DFT results

compound	space group	system	method	remark	theoretical band gap [eV]	experiment
SrLiTeF	P4/nmm	-	HSE06	-	3.38	-
AlIn2As3(10-10) slab	No. 164	16.9 Å thick film	HSE06	-	0.00	-
YB2C	Pbam	(010) surface, 3.4 Å film	HSE06	-	0.00	-
MnK2Cl4Br2(101) slab	No. 139	22.6 Å thick film	HISS	-	1.66	-
In8Se	-	(100) slab, approx. thickness 11 Å, Fe instead of the outermost In	HSE06	-	0.00	-
Ga2CoMg(010) slab	No. 14	7.1 Å thick film	TM	-	0.00	-
Y3PtPd2Sn3	P-62m	(10-10) surface, 19.3 Å film	PBEsol	-	0.00	-
MgMoF6	C2/m	sheet, 2 layers	HSE03	-	1.95	-
AlTi8	No. 139	-	HSE06	-	0.00	-
BaFeSi3	I4mm	(100) surface, 10.6 Å film	PBEsol	-	0.00	-
Pt7MnGe2(100) slab	No. 139	3.9 Å thick film	r2SCAN	-	0.00	-
CrNaSe2(11-20) slab	No. 160	7.4 Å thick film	HSE06	-	1.08	-
MgY2Au	-	(110) film, about 8 Å thick, with Hg for the outermost Au	HSE06	-	0.00	-
InPt2Y	-	(010) slab, ~9 Å thick, indexed on the ordered crystal's axes, outermost In replaced by Cd	PBEsol	-	0.00	-
β-SrCN2	R-3m	(10-10) surface, 5.7 Å film	HISS	-	2.07	-
PbTe	P63/mmc	(11-20) surface, 13.5 Å film	HSE06	-	0.96	bulk PbTe (rock salt, Fm-3m): band gap = 0.32 eV (300 K)
NiPtBa2(11-20) slab	No. 160	6.5 Å thick film	r2SCAN	-	0.00	-
Ni4Au2Cu2Ag	Cm	-	HSE06	-	0.00	-
Mo3Zr2Si4	No. 14	-	HSE06	-	0.00	-
BeMnTe2	No. 8	-	LC-ωPBE	not the ground state	5.99	-
Al3Co2Nb(110) slab	No. 123	4.0 Å thick film	MS-PBEl	-	0.00	-
Sn4Cu2Ag	-	(10-11) slab, ~7 Å thick, indexed on the ordered crystal's axes, outermost Sn replaced by Al	HSE06	-	0.00	-
Ni3Ta2Ge(10-10) slab	No. 194	12.6 Å thick film	HSE06	-	0.00	-
Sc2Ni3Si	P63/mmc	-	r2SCAN	-	0.00	-
InMg6Ba2	No. 12	-	HISS	-	0.00	-
MnP-type RhSb(001) slab	-	6.3 Å thick film	HSE06	-	0.00	-
YNi4Sb2	P42/mnm	(001) surface, 10.0 Å film	PBEsol	-	0.00	-
GaIn3PAs3	No. 1	-	HSE06	-	0.63	-
CdCaBaAs2(100) slab	No. 36	4.4 Å thick film	HSE06	-	1.22	-
SnPb4Se5(100) slab	No. 71	4.3 Å thick film	HSE06	-	1.99	-
NiIr8	No. 71	-	r2SCAN	-	0.00	-
AlGaAg2O4	No. 82	-	HSE06	-	2.00	-